According to HISS, interstitial O near the interface of Al2O3 on Si(001) (1.9 Å into the Si from interface 2, the lower (001) face of Si against Al2O3, bonded to 2 Si at charge 0, bonded to 2 Si at charge -2) (remark: one site in one model; one charge is only metastable; includes a wider rearrangement of the stack; its rebonding leaves an atom further out short of a bond; not converged with the cell's size; its depth differs with its charge; the same calculation in HSE06 missed its lab check) has a 0/-2 trap level above the silicon valence band edge of 1.43 eV and a -1/-2 trap level above the silicon valence band edge of 1.45 eV.
At the RPBE//rev-vdW-DF2 level, Cu(hfac)(cod) adsorbed on Al/Cu-terminated θ-CuAl2(101) (cod: 1,5-cyclooctadiene, hfac: hexafluoroacetylacetonate) (remark: the same calculation in rev-vdW-DF2 missed its lab check) shows an adsorption energy (negative values indicate binding) of -0.25 eV and a formation energy w.r.t. Cu(s) + CH4(g) + H2O(g) + HF(g) + H2(g) of 20.64 eV.
According to r²SCAN+rVV10, the etch step *RuF4 + *F → RuF5(g) (the Ru is an adatom, and takes F from the terrace) on RuAl(110) with 9.0 F per nm² on its terrace (1.00 nm² cell) (remark: other bonds change too; r2SCAN+rVV10's magnetism here may be an artefact) has a transition-state Bader charge of the reacting Al atom of 2.10 e and a transition-state Bader charge of the reacting F atom of -0.84 e.
At the HSE06-D3(BJ)//r²SCAN+rVV10 level, a neutral B atom on In's site in H-covered InP(001)-2×2 (one H on each dimer, 1.39 nm² cell) (remark: r2SCAN+rVV10 missed its lab check) shows a segregation energy from the tenth atomic layer to the second atomic layer (negative if favourable) of -0.17 eV, a segregation energy from the tenth atomic layer to the fourth atomic layer (negative if favourable) of -0.66 eV, a segregation energy from the tenth atomic layer to the sixth atomic layer (negative if favourable) of -0.03 eV and a segregation energy from the tenth atomic layer to the eighth atomic layer (negative if favourable) of -0.2 eV.
At the PBEsol on r²SCAN geometries level, interstitial P in amorphous Ti37Al27C36 (relaxed from the largest voids, mean over sites) (remark: the same calculation in r2SCAN missed its lab check; a learned potential made the glass; an estimate, as the glass settled further at some sites; single hops understate the barrier to diffusion) shows a dissolution energy at the saddle point of the lowest-barrier hop, relative to bulk P of 0.45 eV.
According to r²SCAN+rVV10, the band of the O-H stretch of hydrogen-bonded OH bonded to Si (one mode per cell) at the reacting site after the step O-Ru(C5H5)* + H2O + H2O → O-Ru(OH)* + CpH + H2O (earlier: RuCp2 binds at O-H and loses Cp as CpH) on α-cristobalite SiO2(101) surface with 4.9 single silanol groups per nm² (1.6 nm² cell) (remark: such values missed their lab check in r2SCAN+rVV10; the product may have lower forms; rough for a hydrogen-bonded group) has a Morse-corrected vibrational frequency of 3037 cm^-1.
At the r²SCAN on HSE06 geometries level, the V_Ga-Si_Ga associate in zincblende GaAs (charge -1, spin 1/2, about C1 symmetry) shows a total arsenic spin population of 0.86 electrons, a total gallium spin population of 0.14 electrons and a total silicon spin population of 0.00 electrons.
At the HSE06 on r²SCAN geometries level, a Zn atom (bonded to 5 O; 3.43 Å from the defect) at an O vacancy holding one H (charge -1; as H on metal; the missing O was bonded to 3 In and 1 Zn; nearest metals In at 2.0 Å, In at 2.0 Å, Zn at 2.3 Å, In at 2.5 Å and In at 3.7 Å) in a-In–Ga–Zn–O with cation ratio In:Ga:Zn = 5:1:3 (remark: such values missed their lab check; a learned potential made the glass; it may ionize in a larger cell; metals trap two of the electrons, and in HSE06 such forms are almost never as stable as charge +1) shows a C_Q(⁶⁷Zn) of 13.1 MHz.
At the r2SCAN level, an O atom (bonded to 4 Zn; 3.08 Å from the defect) at an O vacancy holding one H (charge -1; as H on metal; the missing O was bonded to 1 Ga and 3 Zn; nearest metals Zn at 1.6 Å, Zn at 2.2 Å, Zn at 2.2 Å, Ga at 2.3 Å and Zn at 3.3 Å) in amorphous Ga-Zn oxide (Ga:Zn = 1:5) (remark: such values missed their lab check; a learned potential made the glass; it may ionize in a larger cell; metals trap two of the electrons, and in HSE06 such forms are almost never as stable as charge +1) shows a NQCC C_Q for ¹⁷O of 2.22 MHz and an asymmetry parameter of the nuclear quadrupole interaction of 0.36.
At the r2SCAN level, the 10 O atoms (those within 4 Å of the defect) at an O vacancy holding one H (charge +1; as H on metal; the missing O was bonded to 2 Ga and 1 Zn; nearest metals Zn at 1.6 Å, Ga at 1.7 Å, Ga at 3.1 Å, Ga at 3.1 Å and Ga at 3.3 Å) in a-In–Ga–Zn–O with cation ratio In:Ga:Zn = 1:4:1 (remark: not checked against measurements; a learned potential made the glass; without the cell's charged background, about 0.2 eV higher per unit of positive charge) shows an average initial-state O 1s core-level binding energy shift relative to the same atoms in the defect-free structure of -0.30 eV.
According to rev-vdW-DF2, SiCl4 on Si-terminated tetragonal MoSi2(112) in the presence of preadsorbed molybdenum (19.4 × 10¹⁴ atoms/cm²) (1.24 nm² cell) (remark: an adsorbed state may be short-lived; it may split as it lands) has a net charge of the adsorbed species by Bader analysis of -0.25 e, an adsorbate-induced work function change of -0.36 eV and an ω_max of the adsorbate (harmonic) of 570 cm^-1.
According to HISS, interstitial H near the interface of pseudomorphic Al0.25Ga0.75As on GaAs(001) (5.7 Å into the GaAs from interface 1, bonded to 1 As + 1 Ga at charge +1, bonded to 1 Ga at charge -1, Fermi level at the VBM of GaAs, against H2 molecules) (remark: one site in one model; its depth differs with its charge; not checked against measurements) has a defect formation energy in charge state -1 of 2.70 eV.
According to ωB97M-V//ωB97X-D3(BJ), the product complex of the gas-phase protolysis Hf(N(CH3)2)3Cp + CH3OH → Hf(N(CH3)2)2(CH3O)Cp + HN(CH3)2 (singlet) (remark: not checked against measurements) has a 298 K enthalpy referenced to the isolated reactants of -112.4 kJ mol⁻¹.
According to r2SCAN, an O atom (neighbours Ga at 1.87 Å (which has 4 O), Ga at 1.91 Å (3 O), In at 2.24 Å (6 O); 5.46 Å from the defect) at an O vacancy holding one H (charge 0; as H on metal; the missing O was bonded to 1 In, 2 Ga and 1 Zn; nearest metals Ga at 1.8 Å, Ga at 2.2 Å, In at 2.4 Å, Zn at 2.9 Å and Ga at 3.6 Å) in a-In–Ga–Zn–O with cation ratio In:Ga:Zn = 2:3:1 (remark: not checked against measurements; a learned potential made the glass; it may ionize in a larger cell; this form is never the stable one in HSE06) has an oxygen-17 isotropic hyperfine coupling (HFC) of -84.0 MHz, a smallest-magnitude principal value of the ¹⁷O hyperfine tensor of -76.0 MHz, a ¹⁷O HFC tensor principal value of intermediate magnitude of -77.0 MHz and a principal ¹⁷O hyperfine coupling constant of largest magnitude of -99.0 MHz.
According to rev-vdW-DF2, the transition state for N diffusion into Ru(10-10) (the most weakly bound atom of an adsorbed layer of 4.3 N atoms/nm² (3 per cell), with the others left on the surface, between its most stable site up to 2.15 Å deep and that 2.15 to 4.3 Å deep) has a lower of the two N vibrational frequencies perpendicular to the path (host atoms fixed) of 719 cm^-1 and a vibrational wavenumber of N in the frozen host (upper of two modes normal to the path) of 807 cm^-1.
At the HSE06 + transition-state theory with a kT/h prefactor level, a regular Si-O bond near the interface of SiO2 on Si0.5Ge0.5(001) strained to Si (0.8 Å into the amorphous SiO2 from interface 1, total charge 0, reaction: Si-O + H2 → Si-H + H-O) (remark: one path at one site in one model; not checked against measurements) shows a decadic logarithm of the forward rate constant in 1/s, corrected for zero-point energy, at 125 °C of -26.7, a decadic logarithm of the forward rate constant in 1/s, corrected for zero-point energy, at 400 °C of -10.3, a log10 kr (s⁻¹, ZPE-corrected, T = 125 °C) of 5.2 and a log10 kr (s⁻¹, ZPE-corrected, T = 400 °C) of 8.6.
At the B3LYP-D4/C-PCM level, the first intermediate (INT1) of the Si(GeH3)(OH)2-GeH3 + OH⁻ reaction in water (Si–Ge bond cleavage, cluster model of SiGe) (2 further explicit waters, etchant at 1 mol/L, associative path; at this point: adduct) shows an internuclear distance of the scissile Si–Ge bond to the leaving group of 2.609 Å.
At the ωB97M-V//r²SCAN+rVV10 level, the ligand transfer F* + AlCl(CH3)2 → CH3* + AlFCl(CH3), which hands CH3 to a top Ga atom (originally bonded to 3 N and 3 F) on GaN(0001) with 0.75 ML F (relative to top-layer Ga) (1.40 nm² cell) (remark: not checked against measurements; other bonds change too; the polar slab has an unscreened field) shows a pre-reaction adsorption energy, negative for a bound state of -3.07 eV, an E_rxn, isolated reactants to isolated products of -0.84 eV and a ΔE_des of the gaseous product of 3.60 eV.
At the r²SCAN+rVV10 level, the reaction O-GaMe2* + H2O2 → O-GaMe(OMe)* + H2O (oxidant's insertion; following O-H* + GaMe3 → O-GaMe2* + CH4; the grafted Ga is bonded to one O and one OH of the surface) on hydroxylated β-Ga2O3(010) with 5.8 terminal and 5.8 bridging OH/nm² (1.37 nm² cell) shows a r(Ga-O), bond formed, in the product geometry of 1.87 Å and a r(C-O), bond formed, in the product geometry of 1.43 Å.
According to r²SCAN+rVV10, 12.5 cat.% La-doped monoclinic (P21/c) HfO2 with charge-compensating vacancies on 3.12% of the oxygen sites and the dopants filling consecutive cation planes perpendicular to the c axis of the polar phase (stress-free, Hf28La4O62 cell) has a Born effective charge Z* of La (average) of 4.28 e, a Born effective charge Z* of Hf (average) of 5.10 e and a Born effective charge Z* of O (average) of -2.58 e.
According to TASK on r²SCAN geometries, Zn2SnO4 (P4122) with Al at 3.1×10²¹ cm⁻³ on 12.5% of Zn sites (periodic array of neutral dopants, site beside 6 O, at the undoped r2SCAN lattice, no spin-orbit coupling) (remark: the same calculation in HSE06 missed its lab check) has a theoretical shift in band-gap energy when the undoped host is given as many electrons, balanced by a uniform positive background charge of -0.104 eV, an absorption-edge blueshift for the pristine host with as many added electrons and a uniform compensating background of 1.738 eV, an optical effective mass for the same electron doping modelled by a uniform neutralising background instead of dopants of 0.605 mₑ and a Drude plasma frequency of the pristine host with the same electron concentration and a uniform compensating background of 2.65 eV.
At the r²SCAN+rVV10 level, one Si atom on free-standing graphene with a four-atom hole (one C and its three neighbours) (at the transition state for passing through) (remark: bonds of the sheet break open) shows a highest harmonic wavenumber of the guest with the sheet frozen of 613 cm^-1 and an ω_harm of the guest (2nd highest mode, fixed sheet) of 506 cm^-1.
At the r2SCAN level, an O atom (bonded to 4 In; 3.77 Å from the defect) at interstitial H (charge -1; as a hydroxyl; nearest metals In at 2.5 Å, In at 2.6 Å, Ga at 2.6 Å, In at 2.6 Å and In at 2.8 Å) in a-In–Ga–Zn–O with cation ratio In:Ga:Zn = 3:2:1 (remark: such values missed their lab check; a learned potential made the glass; it may ionize in a larger cell; metals trap two of the electrons, and in HSE06 such forms are almost never as stable as charge +1) shows a NQCC C_Q for ¹⁷O of 1.79 MHz and an asymmetry parameter of the nuclear quadrupole interaction of 0.87.
According to r2SCAN, the fcc Cu Σ27(115)[1-10] symmetric tilt grain boundary with a solute Si atom (substituting for Cu 0.3 Å from the boundary plane, one solute atom per 1.00 nm²) (remark: this method missed its lab check) has a solute binding energy relative to a substitutional site in bulk Cu, negative if bound of -0.06 eV.
According to PBEsol, Pt/Au(111) (single adatom, 3% biaxial compression) (remark: the same calculation in r2SCAN+rVV10 missed its lab check on metal adatoms) has an adsorption energy referenced to the isolated gas-phase atom (negative if bound) of -4.226 eV.
At the r²SCAN molecular dynamics level, the recoil ejection of HF from the surface of rearranged form of amorphous HfO2 with F, then modified (added HF: 5.0 per nm²) (kick along the outward normal to the group HF as a whole, which has 1 F-Hf bond to the surface and whose F lies 2.49 Å below the highest atom, 1.19 nm² cell at 0 K, one trajectory after a recoil of 1.587 eV) (remark: may be off, as the trajectory didn't conserve energy well; a learned potential made the glass) shows a backward pull on the HF unit 136.3 fs into the trajectory of 0.17 eV/Å and a backward pull on the HF unit 166.3 fs into the trajectory of 0.14 eV/Å.
At the r2SCAN level, Be on Pb's site in tetragonal PbTiO3 (space group P4mm) shows a Bader charge on Be for defect charge state q = 0 of 1.76 e.
According to LAK on r²SCAN geometries, a Ga atom (bonded to 5 O; 2.60 Å from the defect) at interstitial H (charge -1; as H on metal; nearest metals In at 1.8 Å, In at 2.3 Å, Ga at 2.4 Å, Ga at 2.6 Å and Ga at 2.9 Å) in non-crystalline In-Ga oxide of metal composition In:Ga = 3:1 (remark: such values missed their lab check; a learned potential made the glass; it may ionize in a larger cell; usually not the lowest form at this charge; the sign means little, as η is near 1) has a gallium-71 quadrupolar coupling C_Q of -21.5 MHz.
According to HISS, a C vacancy near the interface of SiO2 on 4H-SiC(11-20) (5.3 Å into the 4H-SiC from interface 1, at a site bonded to 4 Si) (remark: one site in one model; the same calculation in HSE06 missed its lab check) has a thermodynamic charge-state transition energy (+2/+1) measured from the valence band top of 4H-SiC of 1.88 eV, a thermodynamic charge-state transition energy (+1/0) measured from the valence band top of 4H-SiC of 1.96 eV and a thermodynamic charge-state transition energy (0/-2) measured from the valence band top of 4H-SiC of 3.17 eV.
According to HSE06, the Zn_Si-Sb_Si associate in diamond cubic Si (space group Fd-3m, No. 227) (in its lowest form at each charge) has a lowest eigenvalue of the elastic dipole tensor in charge state 0 (positive for lattice expansion) of 3.9 eV, an intermediate principal elastic dipole component, charge 0 (sign convention: positive = expansive) of 10.2 eV and a highest principal component of the elastic dipole tensor, P_max (charge state 0, positive for expansion of the host) of 11.3 eV.
According to PBEsol, Zn at the Σ9 (114)[1-10] symmetric tilt grain boundary in bcc W (one solute atom per 0.85 nm²) (remark: only its sign in r2SCAN was checked against measurements) has a Rice-Wang change in cleavage work per impurity atom (negative when embrittling), impurity at its minimum-energy site on either cleaved surface of -1.57 eV.
At the rev-vdW-DF2 level, CHCCCHCCO* dissociation into CHCCCHC* and CO* on Ir(100) (remark: not checked against measurements) shows a reaction energy E_rxn, non-interacting separate adsorbates of -0.36 eV.